{"compound": "hafnium silicon oxynitride glass (Si/(Hf+Si) = 0.25, N/(N+O) = 0.5)", "method": "r²SCAN+rVV10", "remark": "a learned potential made the glass; this method failed its lab check; its conductivities tend to be low", "Allen-Feldman thermal conductivity (100 K) [W/(m K)]": 0.360, "Allen-Feldman thermal conductivity (150 K) [W/(m K)]": 0.488, "Allen-Feldman thermal conductivity (200 K) [W/(m K)]": 0.588, "Allen-Feldman thermal conductivity (250 K) [W/(m K)]": 0.665, "Allen-Feldman thermal conductivity (400 K) [W/(m K)]": 0.798, "Allen-Feldman thermal conductivity (500 K) [W/(m K)]": 0.842}
{"compound": "Ta0.69Zr0.31O2.34 glass", "method": "r²SCAN+rVV10", "remark": "a learned potential made the glass; this method failed its lab check; its conductivities tend to be low", "Allen-Feldman thermal conductivity (600 K) [W/(m K)]": 0.889}
{"compound": "amorphous Al75La18Hf7 oxide", "method": "r²SCAN+rVV10", "remark": "a learned potential made the glass; this method failed its lab check; its conductivities tend to be low", "Allen-Feldman thermal conductivity (600 K) [W/(m K)]": 1.25}
{"compound": "Mg0.5Al0.4Si0.1O1.3 glass", "method": "r²SCAN+rVV10", "remark": "a learned potential made the glass; this method failed its lab check; its conductivities tend to be low", "Allen-Feldman thermal conductivity (600 K) [W/(m K)]": 1.69}
{"compound": "zirconium barium oxynitride glass (Ba/(Zr+Ba) = 0.15, N/(N+O) = 0.2)", "method": "r²SCAN+rVV10", "remark": "a learned potential made the glass; this method failed its lab check; its conductivities tend to be low", "Allen-Feldman thermal conductivity (100 K) [W/(m K)]": 0.427, "Allen-Feldman thermal conductivity (150 K) [W/(m K)]": 0.597, "Allen-Feldman thermal conductivity (200 K) [W/(m K)]": 0.716, "Allen-Feldman thermal conductivity (250 K) [W/(m K)]": 0.799, "Allen-Feldman thermal conductivity (400 K) [W/(m K)]": 0.924, "Allen-Feldman thermal conductivity (500 K) [W/(m K)]": 0.962}
{"compound": "Sn0.71Ga0.16Mg0.13O1.79 glass", "method": "r²SCAN+rVV10", "remark": "a learned potential made the glass; this method failed its lab check; its conductivities tend to be low", "Allen-Feldman thermal conductivity (600 K) [W/(m K)]": 0.964}
{"compound": "amorphous Si52N38O10 at 2.454 g/cm³", "method": "r²SCAN+rVV10", "remark": "a learned potential made the glass; this method failed its lab check; its conductivities tend to be low", "Allen-Feldman thermal conductivity (600 K) [W/(m K)]": 1.06}
{"compound": "silicon zirconium oxynitride glass (Zr/(Si+Zr) = 0.12, N/(N+O) = 0.72)", "method": "r²SCAN+rVV10", "remark": "a learned potential made the glass; this method failed its lab check; its conductivities tend to be low", "Allen-Feldman thermal conductivity (600 K) [W/(m K)]": 1.39}
{"compound": "Hf0.61Ta0.39O2.2 glass", "method": "r²SCAN+rVV10", "remark": "a learned potential made the glass; this method failed its lab check; its conductivities tend to be low", "Allen-Feldman thermal conductivity (600 K) [W/(m K)]": 0.939}
{"compound": "amorphous In32Zn30Zr23Hf15 oxide", "method": "r²SCAN+rVV10", "remark": "a learned potential made the glass; this method failed its lab check; its conductivities tend to be low", "Allen-Feldman thermal conductivity (100 K) [W/(m K)]": 0.451, "Allen-Feldman thermal conductivity (150 K) [W/(m K)]": 0.610, "Allen-Feldman thermal conductivity (200 K) [W/(m K)]": 0.722, "Allen-Feldman thermal conductivity (250 K) [W/(m K)]": 0.799, "Allen-Feldman thermal conductivity (400 K) [W/(m K)]": 0.916, "Allen-Feldman thermal conductivity (500 K) [W/(m K)]": 0.951}
{"compound": "Zr0.9Ta0.1O2.05 glass", "method": "r²SCAN+rVV10", "remark": "a learned potential made the glass; this method failed its lab check; its conductivities tend to be low", "Allen-Feldman thermal conductivity (100 K) [W/(m K)]": 0.473, "Allen-Feldman thermal conductivity (150 K) [W/(m K)]": 0.678, "Allen-Feldman thermal conductivity (200 K) [W/(m K)]": 0.825, "Allen-Feldman thermal conductivity (250 K) [W/(m K)]": 0.927, "Allen-Feldman thermal conductivity (400 K) [W/(m K)]": 1.09, "Allen-Feldman thermal conductivity (500 K) [W/(m K)]": 1.14}
{"compound": "amorphous Si0.5La0.3Hf0.2Ox", "method": "r²SCAN+rVV10", "remark": "a learned potential made the glass; this method failed its lab check; its conductivities tend to be low", "Allen-Feldman thermal conductivity (600 K) [W/(m K)]": 0.714}
{"compound": "Nb0.66Ta0.13Zn0.08Te0.13O2.31 glass", "method": "r²SCAN+rVV10", "remark": "a learned potential made the glass; this method failed its lab check; its conductivities tend to be low", "Allen-Feldman thermal conductivity (600 K) [W/(m K)]": 0.834}
{"compound": "Te0.62Sb0.29Ge0.09 glass", "method": "r²SCAN+rVV10", "remark": "a learned potential made the glass; this method failed its lab check; its conductivities tend to be low", "Allen-Feldman thermal conductivity (100 K) [W/(m K)]": 0.146, "Allen-Feldman thermal conductivity (150 K) [W/(m K)]": 0.152, "Allen-Feldman thermal conductivity (200 K) [W/(m K)]": 0.154, "Allen-Feldman thermal conductivity (250 K) [W/(m K)]": 0.155, "Allen-Feldman thermal conductivity (400 K) [W/(m K)]": 0.156, "Allen-Feldman thermal conductivity (500 K) [W/(m K)]": 0.157}
{"compound": "Zr0.48Ta0.25Si0.16Y0.11O2.07 glass", "method": "r²SCAN+rVV10", "remark": "a learned potential made the glass; this method failed its lab check; its conductivities tend to be low", "Allen-Feldman thermal conductivity (600 K) [W/(m K)]": 0.968}
{"compound": "Sn0.52Si0.26Zn0.22O1.78 glass", "method": "r²SCAN+rVV10", "remark": "a learned potential made the glass; this method failed its lab check; its conductivities tend to be low", "Allen-Feldman thermal conductivity (600 K) [W/(m K)]": 0.764}
{"compound": "Se0.68S0.25Ge0.07 glass", "method": "r²SCAN+rVV10", "remark": "a learned potential made the glass; this method failed its lab check; its conductivities tend to be low", "Allen-Feldman thermal conductivity (100 K) [W/(m K)]": 0.119, "Allen-Feldman thermal conductivity (150 K) [W/(m K)]": 0.124, "Allen-Feldman thermal conductivity (200 K) [W/(m K)]": 0.126, "Allen-Feldman thermal conductivity (250 K) [W/(m K)]": 0.127, "Allen-Feldman thermal conductivity (400 K) [W/(m K)]": 0.128, "Allen-Feldman thermal conductivity (500 K) [W/(m K)]": 0.128}
{"compound": "Si0.55Al0.45O1.78 glass", "method": "r²SCAN+rVV10", "remark": "a learned potential made the glass; this method failed its lab check; its conductivities tend to be low", "Allen-Feldman thermal conductivity (600 K) [W/(m K)]": 1.23}
{"compound": "SiO2-PbO glass (molar ratio 66.7:33.3)", "method": "r²SCAN+rVV10", "remark": "a learned potential made the glass; this method failed its lab check; its conductivities tend to be low", "Allen-Feldman thermal conductivity (600 K) [W/(m K)]": 0.626}
{"compound": "amorphous As34Sb8Te58", "method": "r²SCAN+rVV10", "remark": "a learned potential made the glass; this method failed its lab check; its conductivities tend to be low", "Allen-Feldman thermal conductivity (100 K) [W/(m K)]": 0.133, "Allen-Feldman thermal conductivity (150 K) [W/(m K)]": 0.137, "Allen-Feldman thermal conductivity (200 K) [W/(m K)]": 0.139, "Allen-Feldman thermal conductivity (250 K) [W/(m K)]": 0.140, "Allen-Feldman thermal conductivity (400 K) [W/(m K)]": 0.141, "Allen-Feldman thermal conductivity (500 K) [W/(m K)]": 0.141}
{"compound": "Si0.47Y0.31Al0.22O1.73 glass", "method": "r²SCAN+rVV10", "remark": "a learned potential made the glass; this method failed its lab check; its conductivities tend to be low", "Allen-Feldman thermal conductivity (600 K) [W/(m K)]": 0.971}
{"compound": "Te0.65S0.2Sb0.15 glass", "method": "r²SCAN+rVV10", "remark": "a learned potential made the glass; this method failed its lab check; its conductivities tend to be low", "Allen-Feldman thermal conductivity (100 K) [W/(m K)]": 0.138, "Allen-Feldman thermal conductivity (150 K) [W/(m K)]": 0.143, "Allen-Feldman thermal conductivity (200 K) [W/(m K)]": 0.145, "Allen-Feldman thermal conductivity (250 K) [W/(m K)]": 0.146, "Allen-Feldman thermal conductivity (400 K) [W/(m K)]": 0.147, "Allen-Feldman thermal conductivity (500 K) [W/(m K)]": 0.147}
{"compound": "amorphous Hf50Si50 oxynitride with 50% N", "method": "r²SCAN+rVV10", "remark": "a learned potential made the glass; this method failed its lab check; its conductivities tend to be low", "Allen-Feldman thermal conductivity (100 K) [W/(m K)]": 0.308, "Allen-Feldman thermal conductivity (150 K) [W/(m K)]": 0.439, "Allen-Feldman thermal conductivity (200 K) [W/(m K)]": 0.545, "Allen-Feldman thermal conductivity (250 K) [W/(m K)]": 0.628, "Allen-Feldman thermal conductivity (400 K) [W/(m K)]": 0.779, "Allen-Feldman thermal conductivity (500 K) [W/(m K)]": 0.832}
{"compound": "Pb0.46Bi0.39W0.15O1.49 glass", "method": "r²SCAN+rVV10", "remark": "a learned potential made the glass; this method failed its lab check; its conductivities tend to be low", "Allen-Feldman thermal conductivity (100 K) [W/(m K)]": 0.223, "Allen-Feldman thermal conductivity (150 K) [W/(m K)]": 0.280, "Allen-Feldman thermal conductivity (200 K) [W/(m K)]": 0.320, "Allen-Feldman thermal conductivity (250 K) [W/(m K)]": 0.348, "Allen-Feldman thermal conductivity (400 K) [W/(m K)]": 0.389, "Allen-Feldman thermal conductivity (500 K) [W/(m K)]": 0.402}